Calculated properties

We ran ωB97M-V//ωB97X-D3(BJ) on gaseous InBr2I (name: dibromoiodoindium) and found that its In 5s character of the added electron's orbital in the geometry-optimised anion is 36 %, its Br 4p character of the added electron's orbital in the geometry-optimised anion is 23 %, its In 5p character of the added electron's orbital in the geometry-optimised anion is 19 %, its I 5p character of the added electron's orbital in the geometry-optimised anion is 16 %, its excess-electron orbital weight outside the occupied free-atom shells (relaxed anion) is 6 % and its r.m.s. radius of the attached electron's orbital in the geometry-optimised anion is 2.4 Å.
We ran ωB97M-V//ωB97X-D3(BJ) on gaseous InMe(OH) (name: hydroxo(methyl)indium) and found that its In 5s character of the added electron's orbital in the geometry-optimised anion is 35 %, its In 5p character of the added electron's orbital in the geometry-optimised anion is 27 %, its C 2p character of the added electron's orbital in the geometry-optimised anion is 22 %, its excess-electron orbital weight outside the occupied free-atom shells (relaxed anion) is 6 % and its r.m.s. radius of the attached electron's orbital in the geometry-optimised anion is 2.2 Å.
We ran ωB97M-V//ωB97X-D3(BJ) on gaseous InOF (name: fluorooxoindium) and found that its In 5s character of the added electron's orbital in the geometry-optimised anion is 53 %, its In 5p character of the added electron's orbital in the geometry-optimised anion is 18 %, its O 2p character of the added electron's orbital in the geometry-optimised anion is 12 %, its F 2p character of the added electron's orbital in the geometry-optimised anion is 10 %, its excess-electron orbital weight outside the occupied free-atom shells (relaxed anion) is 7 % and its r.m.s. radius of the attached electron's orbital in the geometry-optimised anion is 1.9 Å.
When gaseous InBr3(SMe2) (name: tribromo(dimethyl sulfide)indium) is calculated with ωB97M-V//ωB97X-D3(BJ), the In 5s character of the added electron's orbital in the geometry-optimised anion is 42 %, the Br 4p character of the added electron's orbital in the geometry-optimised anion is 40 %, the In 5p character of the added electron's orbital in the geometry-optimised anion is 12 %, the excess-electron orbital weight outside the occupied free-atom shells (relaxed anion) is 4 % and the r.m.s. radius of the attached electron's orbital in the geometry-optimised anion is 2.5 Å.
When gaseous InCl2(NiPr2) (name: dichloro(diisopropylamido)indium) is calculated with ωB97M-V//ωB97X-D3(BJ), the In 5s character of the added electron's orbital in the geometry-optimised anion is 35 %, the In 5p character of the added electron's orbital in the geometry-optimised anion is 22 %, the Cl 3p character of the added electron's orbital in the geometry-optimised anion is 17 %, the N 2p character of the added electron's orbital in the geometry-optimised anion is 14 %, the excess-electron orbital weight outside the occupied free-atom shells (relaxed anion) is 5 % and the r.m.s. radius of the attached electron's orbital in the geometry-optimised anion is 2.2 Å.
We ran ωB97M-V//ωB97X-D3(BJ) on gaseous InCl2(OPh) (name: dichloro(phenoxo)indium) and found that its In 5s character of the added electron's orbital in the geometry-optimised anion is 39 %, its Cl 3p character of the added electron's orbital in the geometry-optimised anion is 21 %, its In 5p character of the added electron's orbital in the geometry-optimised anion is 20 %, its O 2p character of the added electron's orbital in the geometry-optimised anion is 8 %, its excess-electron orbital weight outside the occupied free-atom shells (relaxed anion) is 6 % and its r.m.s. radius of the attached electron's orbital in the geometry-optimised anion is 2.2 Å.
When gaseous InMeF (name: fluoro(methyl)indium) is calculated with ωB97M-V//ωB97X-D3(BJ), the In 5s character of the added electron's orbital in the geometry-optimised anion is 34 %, the In 5p character of the added electron's orbital in the geometry-optimised anion is 25 %, the C 2p character of the added electron's orbital in the geometry-optimised anion is 25 %, the C 2s character of the added electron's orbital in the geometry-optimised anion is 4 %, the F 2p character of the added electron's orbital in the geometry-optimised anion is 4 % and the excess-electron orbital weight outside the occupied free-atom shells (relaxed anion) is 6 %.
When gaseous InMe(O2CH) (name: (formato)(methyl)indium) is calculated with ωB97M-V//ωB97X-D3(BJ), the In 5s character of the added electron's orbital in the geometry-optimised anion is 33 %, the In 5p character of the added electron's orbital in the geometry-optimised anion is 29 %, the C 2p character of the added electron's orbital in the geometry-optimised anion is 25 %, the excess-electron orbital weight outside the occupied free-atom shells (relaxed anion) is 4 % and the r.m.s. radius of the attached electron's orbital in the geometry-optimised anion is 2.2 Å.
When gaseous InOI (name: iodooxoindium) is calculated with ωB97M-V//ωB97X-D3(BJ), the In 5s character of the added electron's orbital in the geometry-optimised anion is 42 %, the I 5p character of the added electron's orbital in the geometry-optimised anion is 26 %, the In 5p character of the added electron's orbital in the geometry-optimised anion is 17 %, the O 2p character of the added electron's orbital in the geometry-optimised anion is 10 %, the excess-electron orbital weight outside the occupied free-atom shells (relaxed anion) is 6 % and the r.m.s. radius of the attached electron's orbital in the geometry-optimised anion is 2.3 Å.
We ran ωB97M-V//ωB97X-D3(BJ) on gaseous In(OAc)2 (name: bis(acetato)indium) and found that its In 5s character of the added electron's orbital in the geometry-optimised anion is 50 %, its O 2p character of the added electron's orbital in the geometry-optimised anion is 25 %, its In 5p character of the added electron's orbital in the geometry-optimised anion is 18 % and its r.m.s. radius of the attached electron's orbital in the geometry-optimised anion is 2.1 Å.
We ran ωB97M-V//ωB97X-D3(BJ) on gaseous InCl3(PMe3) (name: trichloro(trimethylphosphine)indium) and found that its In 5s character of the added electron's orbital in the geometry-optimised anion is 42 %, its Cl 3p character of the added electron's orbital in the geometry-optimised anion is 33 %, its In 5p character of the added electron's orbital in the geometry-optimised anion is 18 %, its excess-electron orbital weight outside the occupied free-atom shells (relaxed anion) is 4 % and its r.m.s. radius of the attached electron's orbital in the geometry-optimised anion is 2.3 Å.
When gaseous In(OMe)3 (name: trimethoxoindium) is calculated with ωB97M-V//ωB97X-D3(BJ), the In 5s character of the added electron's orbital in the geometry-optimised anion is 35 %, the In 5p character of the added electron's orbital in the geometry-optimised anion is 29 %, the O 2p character of the added electron's orbital in the geometry-optimised anion is 23 %, the excess-electron orbital weight outside the occupied free-atom shells (relaxed anion) is 5 % and the r.m.s. radius of the attached electron's orbital in the geometry-optimised anion is 2.0 Å.
We ran ωB97M-V//ωB97X-D3(BJ) on gaseous In(SH)2 (name: bis(sulfanyl)indium) and found that its In 5s character of the added electron's orbital in the geometry-optimised anion is 39 %, its S 3p character of the added electron's orbital in the geometry-optimised anion is 35 %, its In 5p character of the added electron's orbital in the geometry-optimised anion is 21 %, its excess-electron orbital weight outside the occupied free-atom shells (relaxed anion) is 5 % and its r.m.s. radius of the attached electron's orbital in the geometry-optimised anion is 2.3 Å.
When gaseous InBrI (name: bromoiodoindium) is calculated with ωB97M-V//ωB97X-D3(BJ), the In 5s character of the added electron's orbital in the geometry-optimised anion is 36 %, the I 5p character of the added electron's orbital in the geometry-optimised anion is 29 %, the Br 4p character of the added electron's orbital in the geometry-optimised anion is 18 %, the In 5p character of the added electron's orbital in the geometry-optimised anion is 14 % and the r.m.s. radius of the attached electron's orbital in the geometry-optimised anion is 2.5 Å.
When gaseous InCl3(OMe2) (name: trichloro(dimethyl ether)indium) is calculated with ωB97M-V//ωB97X-D3(BJ), the In 5s character of the added electron's orbital in the geometry-optimised anion is 43 %, the Cl 3p character of the added electron's orbital in the geometry-optimised anion is 35 %, the In 5p character of the added electron's orbital in the geometry-optimised anion is 15 %, the excess-electron orbital weight outside the occupied free-atom shells (relaxed anion) is 5 % and the r.m.s. radius of the attached electron's orbital in the geometry-optimised anion is 2.2 Å.